β-silicon nitride [P63/m], C-for-Si substitution, charge +1, spin 1/2, about Cs symmetry, nucleus: N with 2 Si at 1.72 to 1.73 Å, with the most spin by HSE06 hybrid DFT -> smallest-magnitude principal value of the ¹⁴N hyperfine tensor -12.1 MHz, ¹⁴N A-tensor eigenvalue of intermediate magnitude -12.9 MHz, A(¹⁴N) principal value (largest in magnitude) 99.6 MHz, core spin-polarisation contribution to the ¹⁴N Fermi contact term -37.1 MHz